## monoclinic Np$_{2}$BrF$_{6}$ in C2/m
DFT-r2SCAN results
m$_{n}$* at 5° to the bc-plane normal: 1.6 m₀
electron m* (∥ b): 11 m₀

## rhombohedral Rb$_{3}$Y$_{3}$NpSe$_{8}$ in R-3m
r2SCAN+rVV10 results
effective mass of electrons in the (001) plane: 2.8 m₀

## tetragonal K$_{2}$NaOI in P4/mmm
r2SCAN+rVV10 results
effective mass of electrons in the (001) plane: 0.34 m₀
effective mass of electrons along the crystallographic c axis: 0.46 m₀

## orthorhombic K$_{2}$BaCdP$_{2}$ in Pmc2$_{1}$
r2SCAN+rVV10 results
electron effective mass along the a axis: 0.14 m₀
effective mass of electrons along the crystallographic c axis: 0.24 m₀
electron m* (∥ b): 0.26 m₀